Computed values

crystal  case  functional  result
transition state for the gas-phase ligand-exchange reaction MoH(O)2Br + AlH3 → MoH2(O)2 + AlH2Br  step 1 of 2 on the singlet surface  ωB97X-D3(BJ)  Mo–Br distance (bond broken in the reaction) 2.43 Å; bond order (Mayer) of the Mo–Br bond broken on going from reactants to products 1.04; Al–H distance (bond broken in the reaction) 1.97 Å; bond order (Mayer) of the Al–H bond broken on going from reactants to products 0.28; Mo–H separation for the bond created by the reaction 1.81 Å; MBO of the Mo–H bond that forms in the reaction 0.65
precursor complex in the gas-phase ligand metathesis of MoO2Br2 with Ga(CH3)3 giving MoO2(CH3)Br and Ga(CH3)2Br  singlet state  ωB97X-D3(BJ)  Mo–Br distance (bond broken in the reaction) 2.37 Å; bond order (Mayer) of the Mo–Br bond broken on going from reactants to products 1.08; Ga–C distance (bond broken in the reaction) 1.98 Å; bond order (Mayer) of the Ga–C bond broken on going from reactants to products 1.00; Mo–C separation for the bond created by the reaction 3.63 Å; MBO of the Mo–C bond that forms in the reaction 0.04
reaction of MoO2Br2 with PH3 to form MoO2(PH2)Br and HBr in the gas phase  -  ωB97X-D3(BJ)  reacting Mo-Br bond length in reactant 1 2.38 Å; first-reactant Mayer bond order for the Mo–Br bond that undergoes reaction 1.03; Hirshfeld charge of Mo in the first reactant 0.83 e; second reactant's reacting H–P bond length 1.42 Å; Mayer bond order of the reacting H-P bond in the second reactant 0.98